Calculated properties

Al3PSb2 in Cm, Zn-on-Al substitution (next to 2 P and 2 Sb), 1 in 15 | PBE+D3(BJ) (remark: doubtful: it includes the strain energy of another functional's geometry) | substitution energy 0.79 eV
WMoS2Se2 in P-6m2, vanadium-on-W substitution, 1 in 4 | PET-OMat-S+D3(BJ) (machine-learned potential) | substitution energy -0.48 eV
LaIrSi3 in I4mm, Ge-on-Si substitution (5-fold site), 1 in 15 | r²SCAN | substitution energy 0.14 eV
A15 Nb3Sn in Pm-3n, In-on-Sn substitution, 1 in 8 | r²SCAN | substitution energy 0.77 eV
Ga2ScN3 in P63mc, Si-on-N substitution (next to 3 Ga and 1 Sc), 1 in 24 | vdW-DF-cx (remark: doubtful: it includes the strain energy of another functional's geometry) | substitution energy 4.08 eV
CdBeSeTe in P3m1, Sb-on-Te substitution, 1 in 9 | GGA-PBE | substitution energy 1.71 eV
α-HgS, Cl-on-S substitution, 1 in 12 | PBE+D3(BJ) | substitution energy 0.27 eV
HfZrCu2Si4 in P4mm, Ge-on-Si substitution (site 1 of 3), 1 in 16 | GGA-PBE | substitution energy 0.19 eV
LiPt2 in Fd-3m, Cd-on-Li substitution, 1 in 8 | LDA (remark: doubtful: it includes the strain energy of another functional's geometry) | substitution energy 0.38 eV
Bi2TeSe in P3m1, I-on-Se substitution (site 1 of 3), 1 in 9 | PBE+D3(BJ) (remark: doubtful) | substitution energy 0.31 eV
MgZn2O3 in Pmm2, S-on-O substitution (site 4 of 4), 1 in 24 | LDA (remark: doubtful: it includes the strain energy of another functional's geometry) | substitution energy 3.04 eV
Li2Si2O5 in P2, B-on-Si substitution, 1 in 8 | GGA-PBE | substitution energy 3.64 eV
γ-Ni2SiO4, B-on-Si substitution, 1 in 4 | GGA-PBEsol (remark: doubtful) | substitution energy 2.67 eV
Al2PbGeI2, Si substituting for Ge in a sheet, 1 in 4 | GGA-PBE (remark: doubtful) | substitution energy 0.30 eV
Sc2BiSbSe4Te2 in P1, S-on-Te substitution (next to 2 Bi and 1 Sb), 1 in 6 | optB88-vdW (remark: doubtful: it includes the strain energy of another functional's geometry) | substitution energy -0.48 eV
Bi2Sb2As2Se2Te7, I substituting for Se (6-fold site) in a sheet, 1 in 4 | GGA-PBE | substitution energy 0.25 eV
L12 Pt3In in Pm-3m, Ga substituting for In, 1 in 8 | optB88-vdW (remark: doubtful: it includes the strain energy of another functional's geometry) | substitution energy -0.13 eV
Ca2BiNbO6 in Amm2, Ta-on-Nb substitution, 1 in 4 | GGA-PBE | substitution energy -0.41 eV
Sn3Ge3N8 in P-6, C substituting for N (next to 3 Sn), 1 in 16 | GGA-PBEsol | substitution energy 2.82 eV
MgZnO2 in P4/mmm, In-on-Zn substitution, under +3% of biaxial strain in the (001) plane, 1 in 8 | GGA-PBE | substitution energy 1.44 eV
Ba2SnTiO6 in Fm-3m, In-on-Sn substitution, 1 in 4 | LDA (remark: doubtful: it includes the strain energy of another functional's geometry) | substitution energy 2.37 eV
L12 HfIr3, Sc-on-Hf substitution, 1 in 8 | PET-OMat-S (machine-learned potential) | substitution energy 0.79 eV
V5B2Si in Fmmm, C-on-B substitution, 1 in 8 | r²SCAN | substitution energy 0.36 eV
Mg2CdZnO4 in P4mm, P substituting for O (next to 1 Cd, 1 Mg and 4 Zn), 1 in 16 | GGA-PBE | substitution energy 4.02 eV